Computed values

crystal & space group & case & method & remark & result \\
\hline
Ir & Fm$\bar{3}$m & unsupported (100) film with a thickness of 3.08 nm, made, 16 atomic layers thick, [011] transport direction, T = 300 K & PBEsol + non-self-consistent spin-orbit coupling on rescaled r2SCAN geometries & not checked against measurements & ballistic conductance per unit width at E − E$_F$ = -0.2 eV 57.9 G₀/nm; ballistic conductance per unit width at E − E$_F$ = -0.1 eV 58.3 G₀/nm; ballistic conductance per unit width at E − E$_F$ = +0.1 eV 59.7 G₀/nm; ballistic conductance per unit width at E − E$_F$ = +0.2 eV 60.2 G₀/nm \\
Ru & P6$_3$/mmc & unsupported (11$\bar{2}$0) film with a thickness of 1.35 nm, made, 10 atomic layers thick, [0001] transport direction, T = 300 K & PBEsol on rescaled r2SCAN geometries & not checked against measurements; functionals differ widely on its moments & conductance per unit width in the ballistic limit 18.8 G₀/nm; ballistic conductance normalised to cross-sectional area 1.08 ×10¹⁵ S/m²; ballistic conductance per unit area relative to bulk 0.639; (σ/τ)/(σ/τ)_bulk at equal constant τ 0.320; majority-spin fraction of the ballistic conductance 49 % \\
CoAl & Pm-3m & free-standing 1.27 nm thick (100) film, 9 atomic layers, both faces Al-terminated, 300 K, current along [010] & RPBE on rescaled PBEsol geometries & not checked against measurements & conductance per unit width in the ballistic limit 9.77 G₀/nm; ballistic conductance normalised to cross-sectional area 0.586 ×10¹⁵ S/m²; ballistic conductance per unit area relative to bulk 1.25; (σ/τ)/(σ/τ)_bulk at equal constant τ 1.35; majority-spin fraction of the ballistic conductance 77 % \\
Rh & Fm$\bar{3}$m & unsupported (111) film with a thickness of 1.76 nm, made, 8 atomic layers thick, [10$\bar{1}$] transport direction, T = 300 K & PBEsol + non-self-consistent spin-orbit coupling on rescaled r2SCAN geometries & not checked against measurements; the relaxation wasn't fully converged; functionals differ widely on its moments & ballistic conductance per unit width at E − E$_F$ = -0.2 eV 45.6 G₀/nm; ballistic conductance per unit width at E − E$_F$ = -0.1 eV 41.5 G₀/nm; ballistic conductance per unit width at E − E$_F$ = +0.1 eV 41.5 G₀/nm; ballistic conductance per unit width at E − E$_F$ = +0.2 eV 40.9 G₀/nm \\
Cu & Fm$\bar{3}$m & unsupported (111) film with a thickness of 3.1 nm, made, thickness: 15 atomic layers, top-side adsorbate: ordered F at 9 atoms/nm², temperature: 300 K, transport direction: [1$\bar{2}$1] & RPBE on rescaled r2SCAN geometries & not checked against measurements & conductance per unit width in the ballistic limit 39.4 G₀/nm; ballistic conductance normalised to cross-sectional area 0.960 ×10¹⁵ S/m²; ballistic conductance per unit area relative to bulk 0.895; (σ/τ)/(σ/τ)_bulk at equal constant τ 0.778; ballistic conductance relative to the clean film along the same crystal direction 0.931 \\
Al$_2$Cu & I4/mcm & unsupported (110) film with a thickness of 0.57 nm, made, 5-layer slab, Al-terminated on both sides, outermost Al–Al interlayer spacing 1.35 Å before relaxation, ordered H adlayer on the top surface at 4.9 atoms/nm², transport along [001] at 300 K & DFT-r2SCAN & not checked against measurements & conductance per unit width in the ballistic limit 5.07 G₀/nm; ballistic conductance normalised to cross-sectional area 0.694 ×10¹⁵ S/m²; ballistic conductance per unit area relative to bulk 0.623; (σ/τ)/(σ/τ)_bulk at equal constant τ 0.360; ballistic conductance relative to the clean film along the same crystal direction 0.780 \\
MoP & P$\bar{6}$m2 & unsupported (0001) film with a thickness of 1.75 nm, made, conduction along [1$\bar{1}$00] at 300 K, 11 layers of atoms, each face ending in phosphorus & DFT-r2SCAN & not checked against measurements & ballistic conductance per unit width at E − E$_F$ = -0.2 eV 8.79 G₀/nm; ballistic conductance per unit width at E − E$_F$ = -0.1 eV 9.38 G₀/nm; ballistic conductance per unit width at E − E$_F$ = +0.1 eV 13.7 G₀/nm; ballistic conductance per unit width at E − E$_F$ = +0.2 eV 13.5 G₀/nm \\
Mo & Im$\bar{3}$m & unsupported (110) film with a thickness of 1.78 nm, made, 8 atomic layers thick, [001] transport direction, T = 300 K & PBEsol + non-self-consistent spin-orbit coupling on rescaled r2SCAN geometries & not checked against measurements & conductance per unit width in the ballistic limit 31.5 G₀/nm; ballistic conductance normalised to cross-sectional area 1.38 ×10¹⁵ S/m²; ballistic conductance per unit area relative to bulk 1.07; (σ/τ)/(σ/τ)_bulk at equal constant τ 0.920 \\
CoSi$_2$ & Fm$\bar{3}$m & unsupported (111) film with a thickness of 0.61 nm, made, 6 atomic planes, both sides ending in Si 0.77 Å above the adjacent Co plane as cut, ordered O overlayer adsorbed on the upper side at 8.2 atoms nm⁻², current in the [10$\bar{1}$] direction at 300 K & RPBE on rescaled r2SCAN geometries & not checked against measurements & conductance per unit width in the ballistic limit 5.91 G₀/nm; ballistic conductance normalised to cross-sectional area 0.736 ×10¹⁵ S/m²; ballistic conductance per unit area relative to bulk 0.940; (σ/τ)/(σ/τ)_bulk at equal constant τ 0.524; ballistic conductance relative to the clean film along the same crystal direction 0.714 \\
RuSi & Pm$\bar{3}$m & unsupported (111) film with a thickness of 1.09 nm, made, conduction along [1$\bar{2}$1] at 300 K, 13 layers of atoms, each face ending in silicon & DFT-r2SCAN & not checked against measurements & conductance per unit width in the ballistic limit 7.78 G₀/nm; ballistic conductance normalised to cross-sectional area 0.551 ×10¹⁵ S/m²; ballistic conductance per unit area relative to bulk 1.27; (σ/τ)/(σ/τ)_bulk at equal constant τ 0.959 \\
Ta & Im$\bar{3}$m & unsupported (100) film with a thickness of 1.16 nm, made, 7 atomic layers thick, [001] transport direction, T = 300 K & DFT-r2SCAN & not checked against measurements & conductance per unit width in the ballistic limit 15.2 G₀/nm; ballistic conductance normalised to cross-sectional area 1.02 ×10¹⁵ S/m²; ballistic conductance per unit area relative to bulk 0.579; (σ/τ)/(σ/τ)_bulk at equal constant τ 0.467 \\
TiSi2 & Fddd & free-standing 1.7 nm thick (001) film, with a the shortest axis and c the longest, 8 atomic layers, with 5.1 O atoms/nm² adsorbed in an ordered layer on the top face, 300 K, current along [1-10] & PBEsol on rescaled r2SCAN geometries & not checked against measurements & ballistic conductance per unit width at E − E$_F$ = -0.2 eV 11.0 G₀/nm; ballistic conductance per unit width at E − E$_F$ = -0.1 eV 10.2 G₀/nm; ballistic conductance per unit width at E − E$_F$ = +0.1 eV 9.42 G₀/nm; ballistic conductance per unit width at E − E$_F$ = +0.2 eV 9.39 G₀/nm \\
NiAl & Pm-3m & free-standing 1.29 nm thick (100) film, 9 atomic layers, both faces Al-terminated, with 6.1 O atoms/nm² adsorbed in an ordered layer on the top face, 300 K, current along [011] & PBEsol on rescaled r2SCAN geometries & not checked against measurements & conductance per unit width in the ballistic limit 13.9 G₀/nm; ballistic conductance normalised to cross-sectional area 0.838 ×10¹⁵ S/m²; ballistic conductance per unit area relative to bulk 0.812; (σ/τ)/(σ/τ)_bulk at equal constant τ 0.636; ballistic conductance relative to the clean film along the same crystal direction 0.863 \\
MoSi$_2$ & I4/mmm & unsupported (001) film with a thickness of 0.78 nm, made, 6 atomic planes, both sides ending in Si 1.29 Å above the adjacent Mo plane as cut, ordered F overlayer adsorbed on the upper side at 9.7 atoms nm⁻², current in the [110] direction at 300 K & DFT-r2SCAN & not checked against measurements & conductance per unit width in the ballistic limit 4.99 G₀/nm; ballistic conductance normalised to cross-sectional area 0.494 ×10¹⁵ S/m²; ballistic conductance per unit area relative to bulk 4.39; (σ/τ)/(σ/τ)_bulk at equal constant τ 3.32 \\
AlRu & Pm$\bar{3}$m & unsupported (111) film with a thickness of 0.78 nm, made, thickness 9 atomic layers, two Al-terminated surfaces, plus an ordered top-side Cl adlayer, areal density 6.5 at./nm², T = 300 K, I ∥ [10$\bar{1}$] & RPBE on rescaled r2SCAN geometries & not checked against measurements & ballistic conductance per unit width at E − E$_F$ = -0.2 eV 6.86 G₀/nm; ballistic conductance per unit width at E − E$_F$ = -0.1 eV 6.34 G₀/nm; ballistic conductance per unit width at E − E$_F$ = +0.1 eV 6.87 G₀/nm; ballistic conductance per unit width at E − E$_F$ = +0.2 eV 6.84 G₀/nm \\
ScAl$_3$ & Pm$\bar{3}$m & unsupported (100) film with a thickness of 1.02 nm, made, conduction along [011] at 300 K, 5 layers of atoms, each face ending in aluminum & RPBE on rescaled r2SCAN geometries & not checked against measurements & ballistic conductance per unit width at E − E$_F$ = -0.2 eV 7.15 G₀/nm; ballistic conductance per unit width at E − E$_F$ = -0.1 eV 6.49 G₀/nm; ballistic conductance per unit width at E − E$_F$ = +0.1 eV 8.18 G₀/nm; ballistic conductance per unit width at E − E$_F$ = +0.2 eV 8.75 G₀/nm \\
Nb & Im$\bar{3}$m & unsupported (100) film with a thickness of 0.5 nm, made, 3 atomic layers thick, [011] transport direction, T = 300 K & PBEsol + non-self-consistent spin-orbit coupling on rescaled r2SCAN geometries & not checked against measurements & conductance per unit width in the ballistic limit 7.38 G₀/nm; ballistic conductance normalised to cross-sectional area 1.16 ×10¹⁵ S/m²; ballistic conductance per unit area relative to bulk 0.606; (σ/τ)/(σ/τ)_bulk at equal constant τ 0.509 \\
NiSi$_2$ & Fm$\bar{3}$m & unsupported (111) film with a thickness of 1.24 nm, made, 12 atomic planes, both sides ending in Si 0.78 Å above the adjacent Ni plane as cut, ordered Cl overlayer adsorbed on the upper side at 8 atoms nm⁻², current in the [10$\bar{1}$] direction at 300 K & RPBE on rescaled r2SCAN geometries & not checked against measurements & ballistic conductance per unit width at E − E$_F$ = -0.2 eV 8.09 G₀/nm; ballistic conductance per unit width at E − E$_F$ = -0.1 eV 7.37 G₀/nm; ballistic conductance per unit width at E − E$_F$ = +0.1 eV 8.44 G₀/nm; ballistic conductance per unit width at E − E$_F$ = +0.2 eV 8.88 G₀/nm \\
NbAs & I4$_1$md & unsupported (001) film with a thickness of 1.18 nm, made, asymmetric slab of 8 atomic layers, ordered N adlayer (8.3 atoms/nm²) on the Nb-terminated top surface, 300 K, transport along the higher-conductivity in-plane <100> direction & PBEsol on rescaled r2SCAN geometries & not checked against measurements & conductance per unit width in the ballistic limit 6.98 G₀/nm; ballistic conductance normalised to cross-sectional area 0.463 ×10¹⁵ S/m²; ballistic conductance per unit area relative to bulk 8.52; (σ/τ)/(σ/τ)_bulk at equal constant τ 6.29; ballistic conductance relative to the clean film along the same crystal direction 1.13 \\
AlRh & Pm$\bar{3}$m & unsupported (110) film with a thickness of 0.63 nm, made, thickness: 3 atomic layers, top-side adsorbate: ordered O at 8 atoms/nm², temperature: 300 K, transport direction: [001] & RPBE on rescaled r2SCAN geometries & not checked against measurements & conductance per unit width in the ballistic limit 5.38 G₀/nm; ballistic conductance normalised to cross-sectional area 0.651 ×10¹⁵ S/m²; ballistic conductance per unit area relative to bulk 1.36; (σ/τ)/(σ/τ)_bulk at equal constant τ 0.881; ballistic conductance relative to the clean film along the same crystal direction 0.819 \\
NiSi & Pnma & free-standing 0.83 nm thick (010) film, 5 atomic layers, 300 K, current along [001] & PBEsol on rescaled r2SCAN geometries & not checked against measurements & conductance per unit width in the ballistic limit 4.65 G₀/nm; ballistic conductance normalised to cross-sectional area 0.433 ×10¹⁵ S/m²; ballistic conductance per unit area relative to bulk 0.847; (σ/τ)/(σ/τ)_bulk at equal constant τ 0.500 \\
Ag & Fm$\bar{3}$m & unsupported (111) film with a thickness of 1.42 nm, made, 6 atomic layers thick, [1$\bar{2}$1] transport direction, T = 300 K & RPBE on rescaled r2SCAN geometries & not checked against measurements & ballistic conductance per unit width at E − E$_F$ = -0.2 eV 15.1 G₀/nm; ballistic conductance per unit width at E − E$_F$ = -0.1 eV 15.4 G₀/nm; ballistic conductance per unit width at E − E$_F$ = +0.1 eV 15.6 G₀/nm; ballistic conductance per unit width at E − E$_F$ = +0.2 eV 15.6 G₀/nm \\
Al & Fm$\bar{3}$m & unsupported (111) film with a thickness of 0.46 nm, made, 2 atomic layers thick, [1$\bar{2}$1] transport direction, T = 300 K & DFT-r2SCAN & not checked against measurements & conductance per unit width in the ballistic limit 10.4 G₀/nm; ballistic conductance normalised to cross-sectional area 1.74 ×10¹⁵ S/m²; ballistic conductance per unit area relative to bulk 1.22; (σ/τ)/(σ/τ)_bulk at equal constant τ 1.05 \\